Simulation summary

At the DFT-r2SCAN level, the (011) facet of Cs₂Au₃ (space group Immm) shows a surface energy of 0.2 J/m².
At the DFT-r2SCAN level, the (101̄2) facet of ordered VCrGa₀.₅Al₀.₅ (space group P3m1) shows a surface energy of 2.1 J/m².
At the DFT-r2SCAN level, the (100) facet of SrCa₂LaMnFeNb₂O₁₂ (space group Cc) (remark: may be polar) shows a surface energy of 0.9 J/m².
At the DFT-r2SCAN level, the (10-12) surface of ThNi2 (space group P6/mmm) (no spin) shows a surface energy of 1.6 J/m².
At the DFT-r2SCAN level, the (01-12) surface of Nb2V4O9 (space group P3c1) shows a surface energy of 1.4 J/m².
According to DFT-r2SCAN, the (110) surface of Mn2RuAl2Ge (space group P4/mmm) has a surface energy of 1.3 J/m².
According to r2SCAN+rVV10, the (110) surface of SnSiSe3 (space group Cc) has a surface energy of 0.2 J/m².
At the DFT-r2SCAN level, the (001) surface of C11b NbSi2 (space group I4/mmm) shows a surface energy of 1.7 J/m².
According to r2SCAN+rVV10, the (202̄5) facet of CsZr₃F₁₃ (space group R3̄m) has a surface energy of 0.4 J/m².
At the DFT-r2SCAN level, the (0001) surface of Ba5Tc6O18 (space group P-6m2) shows a surface energy of 1.4 J/m².
At the r2SCAN+U level, the (10-2) surface of MnMoF5 (space group C2/c) shows a surface energy of 0.6 J/m².
According to DFT-r2SCAN, the (130) facet of KRu₄O₈ (space group I4/m) has a surface energy of 1.1 J/m².
According to r2SCAN+U, the (102) surface of BaTmCuFeO5 (space group P4mm) has a surface energy of 1.1 J/m².
At the DFT-r2SCAN level, the (221) facet of Mo₂TcB₂ (space group P4/mbm) shows a surface energy of 3.0 J/m².
According to r2SCAN+rVV10, the (0001) surface of Sr3MgAs6O18I2 (space group R3) has a surface energy of 0.1 J/m².
According to DFT-r2SCAN, the (110) facet of LiMn₂Al (space group F4̄3m) has a surface energy of 1.4 J/m².
According to r2SCAN+rVV10, the (011) facet of Cs₈O(N₃)₃(SeO₄)F (space group P1) has a surface energy of 0.2 J/m².
According to DFT-r2SCAN, the (121) surface of CaMoO3 (space group Pnma) has a surface energy of 1.4 J/m².
At the DFT-r2SCAN level, the (311) facet of K₂MgPb (space group Cmcm) shows a surface energy of 0.4 J/m².
According to DFT-r2SCAN, the (20-21) surface of Y2BeSi3 (space group P6/mmm) has a surface energy of 1.2 J/m².
According to DFT-r2SCAN, the (102) facet of YPaOs (space group Pnma) has a surface energy of 1.4 J/m².
At the DFT-PBEsol level, the (112) facet of ScCoPdSn (space group P4/nmm) shows a surface energy of 1.4 J/m².
At the DFT-r2SCAN level, the (011) surface of ScVIr5SnB2 (space group Pmc21) shows a surface energy of 1.8 J/m².
At the DFT-r2SCAN level, the (103) surface of LiCdCo2Mn4S8 (space group P-42m) shows a surface energy of 0.7 J/m².